{"compound": "NaCdAuTe₂", "space_group": "Pccm", "method": "r2SCAN+rVV10", "hole mass (along b) [m_e]": 0.74, "hole mass (along c) [m_e]": 0.97, "hole mass (along a) [m_e]": 1.1}
{"compound": "Sn3O4", "space_group": "P21/c", "method": "r2SCAN+rVV10", "elastic constant (C11) [GPa]": 42.2, "elastic constant (C12) [GPa]": 11.4, "elastic constant (C13) [GPa]": 16.0, "elastic constant (C22) [GPa]": 101, "elastic constant (C23) [GPa]": 61.6, "elastic constant (C33) [GPa]": 137}
{"compound": "V3Se2S2", "space_group": "C2/m", "method": "r²SCAN", "elastic constant (C46) [GPa]": 10.2}
{"compound": "Sr4PtIn", "space_group": "C2/c", "method": "r²SCAN", "states at the Fermi level [per eV per atom]": 0.68}
{"compound": "BaSr2CaSb2O", "space_group": "I4mm", "method": "r2SCAN+rVV10", "volume [Å³ per atom]": 30.8}
{"compound": "Rb₃Na₂HgF₉", "space_group": "P3̄m1", "method": "r²SCAN", "field gradient Vzz (Na) [×10²¹ V/m²]": 0.20, "field gradient's asymmetry (Na)": 0.00, "quadrupole coupling size (Na) [MHz]": 0.495, "highest NQR line (Na) [MHz]": 0.247}
{"compound": "Pt₅CuZn₆", "space_group": "P2/m", "method": "r²SCAN", "electrons per atom (filled shells, Pt 5d)": 9.3, "band centre from the Fermi level (filled shells, Pt 5d) [eV]": -3.56, "electrons per atom (filled shells, Cu 3d)": 9.8, "band centre from the Fermi level (filled shells, Cu 3d) [eV]": -3.17, "electrons per atom (filled shells, Zn 3d)": 10, "band centre from the Fermi level (filled shells, Zn 3d) [eV]": -7.57}
{"compound": "BaPt3Au2", "space_group": "P6/mmm", "method": "r²SCAN", "field gradient Vzz (Ba) [×10²¹ V/m²]": 7.63, "field gradient's asymmetry (Ba)": 0.00, "quadrupole coupling size (Ba) [MHz]": 43.5, "highest NQR line (Ba) [MHz]": 21.8}
{"compound": "LiUNbO₆", "space_group": "P2₁/c", "method": "r²SCAN", "bulk modulus [GPa]": 105}
{"compound": "In₅S₇", "space_group": "C2/m", "method": "r²SCAN", "shear modulus [GPa]": 22.7, "Young's modulus [GPa]": 58.1, "Poisson ratio": 0.28, "density [g/cm³]": 4.83, "hydrostatic bulk modulus [GPa]": 34.9, "universal anisotropy index": 3.3}
{"compound": "Cu₄Ag", "space_group": "P4/nmm", "method": "r²SCAN", "interband ε2 (0.5 eV)": 27, "interband ε2 (0.75 eV)": 10, "interband ε2 (1 eV)": 3.5, "interband ε2 (1.25 eV)": 1.6, "interband ε2 (1.5 eV)": 1.4, "interband ε2 (2 eV)": 6.3}
{"compound": "YbPdIn₄", "space_group": "Cmcm", "method": "r²SCAN", "width of hyperbolic range [eV]": 0.00, "mean interband ε2 from 800 to 2500 nm": 50}